Computed values

## VMo3N4 (P-6m2), +3.6% shear strain between [0001] and [1-100]
rev-vdW-DF2 results
electronic DOS in a window of about ±0.2 eV centered on the Fermi energy: 0.373 states/eV per atom
strain energy Es: 9.357 meV atom⁻¹
shear stress σs: 8.661 GPa

## MoB (I41/amd), +1.5% shear strain between [110] and [001]
vdW-DF3-opt1 results
electronic DOS in a window of about ±0.2 eV centered on the Fermi energy: 0.338 states/eV per atom
strain energy Es: 1.564 meV atom⁻¹
shear stress σs: 3.260 GPa

## tetragonal Mo2Ge (I4/mmm)
r²SCAN+SOC results
electronic DOS in a window of about ±0.2 eV centered on the Fermi energy: 0.641 states/eV per atom
average Fermi velocity: 4.696 10⁵ m/s

## orthorhombic CuPtLa2 (Amm2), -3.6% biaxial strain in (100), no Poisson relaxation
HSE06 results
electronic DOS in a window of about ±0.2 eV centered on the Fermi energy: 0.718 states/eV per atom
average Fermi velocity: 4.416 10⁵ m/s
strain energy Es: 29.93 meV atom⁻¹
average in-plane normal stress (+ tensile, − compressive): -5.738 GPa

## orthorhombic AlZnY2 (Imm2)
HSE06 results
electronic DOS in a window of about ±0.2 eV centered on the Fermi energy: 0.531 states/eV per atom
average Fermi velocity: 3.742 10⁵ m/s

## tetragonal InRh2Fe (P4/mmm), under uniaxial strain of -4.5% in the [100] direction, other dimensions fixed
PBEsol results
electronic DOS in a window of about ±0.2 eV centered on the Fermi energy: 0.848 states/eV per atom
average Fermi velocity: 2.388 10⁵ m/s
spin polarization P close to the Fermi level: -67.79 %
maximum spin magnetic moment on a single atom: 3.169 Bohr magnetons
strain energy Es: 22.39 meV atom⁻¹
uniaxial stress σ (positive in tension): -11.45 GPa

## TaMoW6 (Cmmm)
HSE06 results
electronic DOS in a window of about ±0.2 eV centered on the Fermi energy: 0.303 states/eV per atom

## tetragonal Ta2Y2GeSi (P4mm)
LDA results
electronic DOS in a window of about ±0.2 eV centered on the Fermi energy: 0.994 states/eV per atom

## orthorhombic Cu2SiSe3 (Imm2)
r²SCAN+D3(BJ)+SOC results
electronic DOS in a window of about ±0.2 eV centered on the Fermi energy: 0.068 states/eV per atom

## trigonal Pt2ZrSe3Te3 (P3m1)
LDA results
electronic DOS in a window of about ±0.2 eV centered on the Fermi energy: 0.270 states/eV per atom

## orthorhombic Zr3CN2 (Immm)
BEEF-vdW results
electronic DOS in a window of about ±0.2 eV centered on the Fermi energy: 0.296 states/eV per atom

## tetragonal PdMn2Sc3 (P4/mmm)
PBEsol results
electronic DOS in a window of about ±0.2 eV centered on the Fermi energy: 0.997 states/eV per atom
spin polarization P close to the Fermi level: -56.69 %
Hill shear modulus: 41.51 GPa
VRH-averaged elastic modulus E: 107.4 GPa
elastic stiffness c11: 117.0 GPa
elastic stiffness c12: 47.89 GPa

## hexagonal Ir3YB2 (P6/mmm)
PBEsol results
electronic DOS in a window of about ±0.2 eV centered on the Fermi energy: 0.307 states/eV per atom
direction-averaged Drude plasma frequency: 4.493 eV
ħω_p,ab: 3.199 eV
ωp ∥ c: 6.332 eV
mean ρ0 × λ over crystal directions: 14.74 10⁻¹⁶ Ω m²
(ρλ)_ab: 25.49 10⁻¹⁶ Ω m²

## orthorhombic AlRuMo2 (Immm)
WC results
electronic DOS in a window of about ±0.2 eV centered on the Fermi energy: 0.478 states/eV per atom
average Fermi velocity: 4.821 10⁵ m/s

## tetragonal SnScAl2 (P4/mmm), same cell size and shape as Mg2ScSn
HSE06 results
electronic DOS in a window of about ±0.2 eV centered on the Fermi energy: 0.548 states/eV per atom

## rhombohedral V2MoS6 (R-3), same cell size and shape as MoSn2S6
HSE06 results
electronic DOS in a window of about ±0.2 eV centered on the Fermi energy: 0.502 states/eV per atom
spin polarization P close to the Fermi level: 99.19 %
maximum spin magnetic moment on a single atom: 1.740 Bohr magnetons

## cubic VSi (P2_13)
PBEsol results
electronic DOS in a window of about ±0.2 eV centered on the Fermi energy: 0.496 states/eV per atom
Hill shear modulus: 90.94 GPa
VRH-averaged elastic modulus E: 235.6 GPa
elastic stiffness c11: 329.4 GPa
elastic stiffness c12: 123.3 GPa
elastic stiffness c44: 83.68 GPa

## tetragonal iridium (Ir) (I4/mmm)
PBEsol results
electronic DOS in a window of about ±0.2 eV centered on the Fermi energy: 1.173 states/eV per atom
average Fermi velocity: 6.589 10⁵ m/s

## hexagonal GaNiTa (P-6m2)
WC results
electronic DOS in a window of about ±0.2 eV centered on the Fermi energy: 0.763 states/eV per atom
average Fermi velocity: 2.851 10⁵ m/s

## Sc3Zr (P4/mmm)
HSE06 results
electronic DOS in a window of about ±0.2 eV centered on the Fermi energy: 0.938 states/eV per atom
average Fermi velocity: 3.567 10⁵ m/s

## rhombohedral GePb9 (R3m)
LDA results
remark: doubtful
electronic DOS in a window of about ±0.2 eV centered on the Fermi energy: 0.308 states/eV per atom

## VTiCN (R-3m)
r2SCAN results
electronic DOS in a window of about ±0.2 eV centered on the Fermi energy: 0.445 states/eV per atom

## tetragonal MgBa5 (P4/mmm)
HSE06 results
electronic DOS in a window of about ±0.2 eV centered on the Fermi energy: 1.283 states/eV per atom

## tetragonal AuLaBaO4 (I4mm), same cell size and shape as BaLaCuO4
PBEsol+D3(BJ) results
electronic DOS in a window of about ±0.2 eV centered on the Fermi energy: 0.308 states/eV per atom

## Ti2Co2Cu (Immm), on the lattice of Ti2Co2Al
HSE06 results
electronic DOS in a window of about ±0.2 eV centered on the Fermi energy: 0.693 states/eV per atom

## tetragonal argentic oxide (AgO) (P4_2/mmc)
r2SCAN results
electronic DOS in a window of about ±0.2 eV centered on the Fermi energy: 0.436 states/eV per atom
average Fermi velocity: 3.571 10⁵ m/s
direction-averaged Drude plasma frequency: 3.316 eV
ħω_p,ab: 2.900 eV
ωp ∥ c: 4.021 eV
mean ρ0 × λ over crystal directions: 17.87 10⁻¹⁶ Ω m²

## tetragonal IrYSi3 (I4mm)
OFR2 results
electronic DOS in a window of about ±0.2 eV centered on the Fermi energy: 0.271 states/eV per atom

## rhombohedral TiMoCN (R3m), under 7.5 GPa pressure
HSE06 results
electronic DOS in a window of about ±0.2 eV centered on the Fermi energy: 0.277 states/eV per atom
average Fermi velocity: 6.959 10⁵ m/s

## A15 Mo3Sn (Pm-3n)
r²SCAN+rVV10 results
electronic DOS in a window of about ±0.2 eV centered on the Fermi energy: 0.561 states/eV per atom

## WPdSi2 (P4/mmm)
rSCAN results
electronic DOS in a window of about ±0.2 eV centered on the Fermi energy: 0.513 states/eV per atom
average Fermi velocity: 4.141 10⁵ m/s

## cubic AlNiMnW (F-43m), sheared by +3% between the [001] and [110] axes
r2SCAN results
electronic DOS in a window of about ±0.2 eV centered on the Fermi energy: 1.063 states/eV per atom
average Fermi velocity: 2.660 10⁵ m/s
strain energy Es: 4.631 meV atom⁻¹
shear stress σs: 3.921 GPa

## cubic In2Ni (Fm-3m), same cell size and shape as PdIn2
r2SCAN results
electronic DOS in a window of about ±0.2 eV centered on the Fermi energy: 0.480 states/eV per atom
average Fermi velocity: 9.238 10⁵ m/s
maximum spin magnetic moment on a single atom: 0.000 Bohr magnetons